Calculated properties

r2SCAN meta-GGA gives the phosphorus-fluorine pair (P_Si–F_O) in α-quartz SiO2 (charge state 0) an O Bader charge (one atom, 4.4 Å from the defect center) of -1.62 e, an O Bader charge (one atom, 4.5 Å from the defect center) of -1.62 e, a Si Bader charge (one atom, 4.9 Å from the defect center) of 3.23 e and an O Bader charge (one atom, 6.6 Å from the defect center) of -1.61 e.
r2SCAN on r2SCAN+rVV10 geometries gives an O atom (bonded to Mo) of intact adsorbed MoO2Cl2 on hydroxylated monoclinic HfO2(-111), with 2.3 terminal OH and 2.3 bridging OH per nm² (coverage 0.76 per nm²) a net Bader charge of the oxygen atom in the ground state of -0.72 e, a Bader charge of O with the core hole (hole charge included) of -0.49 e and a screening electrons gained by the adsorbate with the core hole (Bader count, which overstates charge transfer) of 0.34.
r2SCAN on r2SCAN+rVV10 geometries predicts that a surface O atom (bonded to H and Al, and to Si of the adsorbate; donating 2 H bonds to O; 0.3 Å above the adsorbate-free surface's top heavy atom) beside intact adsorbed SiH2Cl2 on hydroxylated alpha-phase Al2O3 (0001) with 15.3 × 10¹⁴ bridging OH groups per cm² (adsorbed at an areal density of 0.73/nm²) (remark: a bond of the surface opens) has a net Bader charge of the oxygen atom in the ground state of -1.55 e and a Bader charge of O with the core hole (hole charge included) of -0.96 e.
r2SCAN on r2SCAN+rVV10 geometries predicts that an O atom (bonded to H and C, and to Zr of the surface; donating an H bond to O) of intact adsorbed hexafluoroacetylacetone (enol) on bare monoclinic ZrO2(-111) (coverage 0.75 per nm²) (remark: at best metastable, as a reacted form is lower) has a net Bader charge of the oxygen atom in the ground state of -1.22 e, a Bader charge of O with the core hole (hole charge included) of -0.78 e and a screening electrons gained by the adsorbate with the core hole (Bader count, which overstates charge transfer) of 0.25.
r2SCAN meta-GGA predicts that vanadium incorporated on the gallium sublattice in ZnGaInO4 (P2/m) (Ga and Zn ordered in rows, charge +2, atom: O with 1 V at 1.71 Å and 2 Zn at 2.08 Å, 1.7 Å from the defect) has a net Bader charge on O in the ground state of -1.07 e and a defect-induced change in the Bader charge on oxygen of 0.23 e.